Task: estimate the r²SCAN result for Sn2Rh2Sc (P4/nmm, tetragonal).
Answer: mass per unit volume 8.12 g/cc, energy above the convex hull of competing phases 268 meV/atom, cohesion energy 4.81 eV per atom and density of states at the Fermi energy 0.62 per eV per atom